Computed values

Ti2VGe2Si4 [C222]
functional: GGA-PBEsol
elastic Debye temperature: 668.1 K

B4P2AsSb [Amm2]
functional: PET-OMat-S (machine-learned potential)
elastic Debye temperature: 679.7 K

cubic ScNiSn [No. 216]
functional: GGA-PBEsol
elastic Debye temperature: 329.7 K

trigonal RbKZn2Sb2 [No. 164]
functional: GGA-PBEsol
elastic Debye temperature: 218.5 K

ZrSi4C2Ge3 [Imm2]
functional: GGA-PBEsol
elastic Debye temperature: 418.1 K

tetragonal TiCu2Ga [No. 123]
functional: PET-MAD-S 1.6 (machine-learned potential)
elastic Debye temperature: 337.3 K

monoclinic CsRb2NbSe3Te [No. 8]
functional: GGA-PBEsol
elastic Debye temperature: 119.7 K

orthorhombic Ir5Pt [No. 65]
functional: GGA-PBEsol
elastic Debye temperature: 415.6 K

rhombohedral BaSrBiI [No. 160]
functional: HISS
elastic Debye temperature: 141.7 K

rhombohedral V2PdC [No. 160]
functional: GGA-PBEsol
elastic Debye temperature: 516.4 K

orthorhombic TaCu2 [No. 69]
functional: PET-OMat-S (machine-learned potential)
elastic Debye temperature: 293.0 K

Ti4PtZn [Cmmm]
functional: HSE
elastic Debye temperature: 338.9 K

tetragonal La2CuZnN [No. 123]
functional: GGA-PBEsol
elastic Debye temperature: 312.6 K

monoclinic Y5Ta2O12 [No. 12]
functional: GGA-PBEsol
elastic Debye temperature: 465.5 K

tetragonal In7NP6 [No. 119]
functional: GGA-PBEsol
elastic Debye temperature: 297.1 K

hexagonal PdBaAs [No. 187]
functional: LDA
elastic Debye temperature: 228.5 K

orthorhombic CdPb2SSe2 [No. 36]
functional: GGA-PBEsol
elastic Debye temperature: 181.1 K

trigonal HgZn5S4Se2 [No. 156]
functional: GGA-PBEsol
elastic Debye temperature: 277.0 K

monoclinic Mg3ZnGe4O12 [No. 5]
functional: rigid-ion Morse (force field)
elastic Debye temperature: 450.5 K

monoclinic Ga3Al2N4P [No. 8]
functional: PET-OMat-S (machine-learned potential)
elastic Debye temperature: 600.6 K

tetragonal Cu2AlBSe4 [No. 82]
functional: HSEsol
elastic Debye temperature: 344.4 K

orthorhombic LiMgInO3 [No. 44]
functional: GGA-PBEsol
elastic Debye temperature: 603.0 K

tetragonal KNa2BiO4 [No. 121]
functional: GGA-PBEsol
elastic Debye temperature: 226.4 K

La2SH4 [R-3m]
functional: GGA-PBEsol
elastic Debye temperature: 404.2 K

monoclinic Sr2Sn3O8 [No. 12]
functional: rigid-ion Morse (force field)
elastic Debye temperature: 364.4 K

Ba2CuPtGe6 [Amm2]
functional: GGA-PBEsol
elastic Debye temperature: 290.1 K

monoclinic Nb6C3N2 [No. 12]
functional: GGA-PBEsol
elastic Debye temperature: 648.1 K

orthorhombic Cu2SiS3 [No. 44]
functional: PBEsol+D3
elastic Debye temperature: 389.1 K

triclinic Sr2Sc2Si2PN5 [No. 1]
functional: GGA-PBEsol
elastic Debye temperature: 494.2 K

rhombohedral La2AgC [No. 166]
functional: GGA-PBEsol
elastic Debye temperature: 204.4 K

orthorhombic Co4HfTiSi4 [No. 65]
functional: GGA-PBEsol
elastic Debye temperature: 539.7 K

monoclinic SrSnHgO2Br2 [No. 8]
functional: GGA-PBEsol
elastic Debye temperature: 190.9 K